We ran ωB97M-V//ωB97X-D3(BJ) on the gas-phase dissociative electron attachment e⁻ + Cu(acac)(PH3) → Cu(acac)⁻ + PH3 (acac: acetylacetonato) (remark: not checked against measurements) and found that its reaction threshold energy from thermochemistry at 0 K is 1.00 eV.
We ran B2GP-PLYP-D3(BJ)//ωB97X-D3(BJ) on the gas-phase dissociative ionization e⁻ + AsH2(OiPr) → AsH2 + OiPr⁺ (rearranged) + 2 e⁻ (remark: not checked against measurements) and found that its reaction threshold energy from thermochemistry at 0 K is 8.49 eV.
When tricarbonyl(trimethylenemethane)ruthenium adsorbed on a full inhibitor layer of 3-hexyne (bound by hexyne + H* → C6H11*; 3.0 per nm²), less one molecule per cell, on hydroxylated (-111) surface of monoclinic ZrO2, with 4.5 bridging OH groups per nm² (1.33 nm² surface unit cell) is calculated with transition-state theory on r²SCAN+rVV10 (remark: not checked against measurements; the reference layer relaxed to a lower form; with estimated vibrations), the Arrhenius parameter Ea of molecular desorption at 250 °C is 0.64 eV, the log10 of the pre-exponential factor for molecular desorption in s⁻¹ at 250 °C is 18.5, the log10 of the rate constant for non-dissociative desorption in s⁻¹ at 150 °C is 10.9 and the log10 of the rate constant for non-dissociative desorption in s⁻¹ at 250 °C is 12.3.
When cluster of 4 Ag atoms on Ag(111) (most stable three-dimensional or standing geometry) is calculated with r²SCAN+rVV10, the shortest intracluster Ag–Ag distance is 2.72 angstrom, the shortest distance to a surface Ag atom is 2.76 angstrom, the Bader charge transfer from the cluster to the support (positive when the cluster loses electrons) is 0.05 e, the net spin magnetization of the cluster by Hirshfeld partitioning is 0.0 μB and the cluster–substrate binding energy excluding the relaxation of the detached cluster (positive = bound) is 5.82 eV.
We ran ωB97M-V/SMD//B3LYP-D4 on the first transition state (TS1) along the pathway by which H3PO4 breaks the Ti–O bond of Ti(OH)2F-OTi(OH)3 (a cluster representing TiO2) in water (3 further explicit waters, etchant at 1 mol/L, a path on which the metal first binds the new group; at this point: Ti-O forms) and found that its Ti-O Wiberg bond order (bond to the leaving group) is 0.99, its IAO charge on the central Ti atom is 1.57 e, its intrinsic atomic orbital (IAO) charge of the departing oxygen is -0.73 e and its bond order (Wiberg) of the nascent Ti–O bond is 0.08.
When an In atom (bonded to 5 O and 1 H; to 6 O without the defect; 2.36 Å from the defect) at an O vacancy holding two H (charge +2; as one H on metal and a hydroxyl; the missing O was bonded to 4 In; nearest metals In at 2.0 Å, In at 2.1 Å, In at 2.4 Å, In at 2.6 Å and In at 3.5 Å) in a-InZnO (In:Zn = 1:1) is calculated with r2SCAN meta-GGA (remark: not checked against measurements; a learned potential made the glass; without the cell's charged background, about 0.2 eV higher per unit of positive charge; with the core hole its sign may differ), the initial-state In 1s core-level shift (CLS) from the mean In binding energy in the defect-free film is -0.41 eV and the change in the atom's initial-state In 1s binding energy on introducing the defect is 0.42 eV.
When the fluorine-boron pair (F_O–B_Mg) in cubic MgO [Fm-3m] (charge +1, Cs symmetry, local vibrational mode: the 3rd highest of 3) is calculated with HSE06 at r²SCAN's lattice (remark: its lab check passed, but had no case like this), the harmonic wavenumber is 799 cm^-1.
We ran ωB97M-V//ωB97X-D3(BJ) on H loss from gas-phase SiH3(CF3)⁺ to give rearranged SiH2(CF3)⁺ (remark: not checked against measurements; the ion is at best metastable) and found that its energy of dissociation at 0 K is -0.25 eV.